Computed values

- the gas-phase reaction LaCp2(iBu) → LaCp2 + iBu: PBE0-D3(BJ) (remark: not checked against measurements) entropy of reaction at 298 K and 1 bar 198 J/(mol K)
- gas-phase abstraction Ti(CH3)2Cp2 + CH3 → Ti(CH2)(CH3)Cp2 + CH4: ωB97X-D3(BJ) ΔS_rxn at 298 K and 1 bar -1.2 J/(mol K), zero-point vibrational energy contribution to the heat of reaction 5.8 kJ/mol
- the gas-phase ligand exchange Sn(CH3)2Cl2 + Al(CH3)3 → Sn(CH3)3Cl + Al(CH3)2Cl: ωB97X-D3(BJ) ΔS_rxn at 298 K and 1 bar 2.2 J/(mol K), zero-point vibrational energy contribution to the heat of reaction 3.3 kJ/mol
- protolytic elimination of HF from Hf(NH2)F3 + NH3 to form Hf(NH2)2F2 in the gas phase: ωB97X-D3(BJ) ΔS_rxn at 298 K and 1 bar -6.3 J/(mol K), zero-point vibrational energy contribution to the heat of reaction -6.0 kJ/mol
- gas-phase reaction RuOF4 + (CH3)2NNH2 → RuO(CH3N(CH3)NH)F3 + HF: ωB97X-D3(BJ) (remark: spin-contaminated) ΔS_rxn at 298 K and 1 bar -7.6 J/(mol K), zero-point vibrational energy contribution to the heat of reaction -9.6 kJ/mol
- gas-phase protolysis Ti(N(CH3)2)4 + H2O2 → Ti(N(CH3)2)3(OOH) + HN(CH3)2: ωB97X-D3(BJ) ΔS_rxn at 298 K and 1 bar 4.2 J/(mol K), zero-point vibrational energy contribution to the heat of reaction 6.6 kJ/mol
- the gas-phase ligand exchange Ta(CH3)F4 + Al(CH3)3 → Ta(CH3)2F3 + Al(CH3)2F: ωB97X-D3(BJ) ΔS_rxn at 298 K and 1 bar 5.9 J/(mol K), zero-point vibrational energy contribution to the heat of reaction 1.3 kJ/mol
- protolytic elimination of HCl from BCl2F + HF to form BClF2 in the gas phase: ωB97X-D3(BJ) ΔS_rxn at 298 K and 1 bar 1.5 J/(mol K), zero-point vibrational energy contribution to the heat of reaction -2.5 kJ/mol
- the gas-phase protolysis IrCl(CO)3 + (CH3)3CNH2 → Ir((CH3)3CNH)(CO)3 + HCl: ωB97X-D3(BJ) ΔS_rxn at 298 K and 1 bar -32.6 J/(mol K), zero-point vibrational energy contribution to the heat of reaction -11.0 kJ/mol
- gas-phase silyl group transfer between MoBr4 and Si2Cl6 producing Mo(SiCl3)Br3 and SiBrCl3: ωB97X-D3(BJ) ΔS_rxn at 298 K and 1 bar 8.3 J/(mol K), zero-point vibrational energy contribution to the heat of reaction 0.3 kJ/mol
- gas-phase reaction Hf(N(CH3)2)3Cp + SiH3NHSiH3 → Hf(N(SiH3)2)(N(CH3)2)2Cp + HN(CH3)2, second reactant: a molecular model of an imide bridge; surface modeled: silicon nitride: ωB97X-D3(BJ) ΔS_rxn at 298 K and 1 bar -26.5 J/(mol K)
- gas-phase protolysis RuCp2 + HBr → RuCpBr + CpH: ωB97X-D3(BJ) ΔS_rxn at 298 K and 1 bar 80.0 J/(mol K), zero-point vibrational energy contribution to the heat of reaction 6.4 kJ/mol
- gas-phase reaction RuCp2 + Si(NH2)(OSiH3)3 → Ru(NH2)Cp + Si(OSiH3)3(cyclo[CHCHCHCHCH]), second reactant: a molecular model of an amino group on oxide; surface modeled: silicon oxynitride: ωB97X-D3(BJ) ΔS_rxn at 298 K and 1 bar 27.0 J/(mol K), zero-point vibrational energy contribution to the heat of reaction -4.5 kJ/mol
- vapor-phase SiCl2 insertion into a bond of YCl3 producing Y(SiCl3)Cl2: ωB97X-D3(BJ) (remark: a species has a lower isomer; the bond is only partly broken in the product) ΔS_rxn at 298 K and 1 bar -161.0 J/(mol K), zero-point vibrational energy contribution to the heat of reaction 4.9 kJ/mol
- WBr5 + (CH3)2NNH2 → W(CH3N(CH3)NH)Br4 + HBr (protonolysis, gas phase): ωB97X-D3(BJ) ΔS_rxn at 298 K and 1 bar -35.2 J/(mol K), zero-point vibrational energy contribution to the heat of reaction -12.0 kJ/mol
- AlF3 + CH3C(O)OH → Al(CH3C(O)O)F2 + HF (protonolysis, gas phase): ωB97X-D3(BJ) ΔS_rxn at 298 K and 1 bar -28.3 J/(mol K), zero-point vibrational energy contribution to the heat of reaction -6.3 kJ/mol